With HSE06+D3(BJ), we obtain for bismuthinite (Bi2S3) in Pnma (under uniaxial strain of -1% in the [001] direction) a theoretical band-gap energy of 2.01 eV. Experiment gives unstrained Bi2S3 (Pnma) a band gap of 1.3 eV (direct).
With SevenNet-0 (machine-learned potential), we obtain for HfTi2Ga4 in Immm (remark: doubtful: it relaxed to a cell whose proportions differ from the given one's by over 8%) an enthalpy of formation of -0.40 eV per atom.
Calculations on AlGaRh2Fe2Ti2 in P-4m2 (applied [100]–[001] shear of +6.75%) with r2SCAN+rVV10 yield an energy relative to the unstrained structure of 24.89 meV atom⁻¹ and a shearing stress (τ) of 9.112 GPa.
With PBEsol, we obtain for CuAg2AsSe4 in C2 an atomic volume of 23.7 Å^3/atom.
Calculations on LaAu2ZnGe in P4/nmm with PBEsol yield an atomic volume of 20.2 Å^3/atom.
With PET-OMat-S (machine-learned potential), we obtain for CoRuMo in P63/mmc a frequency of the lowest Γ-point optical mode (negative values denote imaginary frequencies) of 142.5 cm-1.
Calculations on SnPbS2 in Amm2 with r2SCAN+rVV10 yield a longest center-to-vertex distance in the S coordination polyhedron of 2.921 angstrom.
Calculations on Zn3CdS2Se2 in Pmm2 with HSE06 yield a ΘD (elastic) of 277.4 K.
With PBEsol, we obtain for SrFeAlSe4 in P4/nbm (at 3 GPa) an atomic volume of 23.6 Å^3/atom.
Calculations on Ni2Pt3Fe2 in Cm with PET-OMat-S (machine-learned potential) yield an atomic volume of 13.4 Å^3/atom.
With M11, we obtain for thortveitite-type Mn2As2O7 (without spin polarization) (remark: doubtful) a theoretical band-gap energy of 3.69 eV.
Calculations on ReV2S6 in Cm (keeping the Ta2ReS6 lattice) with vdW-DF-C09 yield a density of states N(E) averaged over approximately EF ± 0.2 eV of 0.442 states/eV per atom.